Computed values

H at an interstitial site in a-InGaZnO4, charge -1, as a hydroxyl whose O is bonded to Zn at 1.96 Å, Ga at 2.08 Å, Zn at 2.31 Å, with the next O 2.5 Å from H by DFT (r2SCAN) (remark: a learned potential made the glass; this method's wavenumbers just missed their lab check) => harmonic O-H stretch wavenumber 3682 cm-1, O-H bond length 0.970 Å, Bader charge of H 0.57 e
interstitial hydrogen in amorphous indium gallium oxide (In:Ga = 2:1), charge -1, as a hydroxyl whose O is bonded to Ga at 1.90 Å, In at 2.19 Å, with the next O 1.77 Å from H by DFT (r2SCAN) (remark: a learned potential made the glass; this method's wavenumbers just missed their lab check) => harmonic O-H stretch wavenumber 3384 cm-1, O-H bond length 0.981 Å, Bader charge of H 0.59 e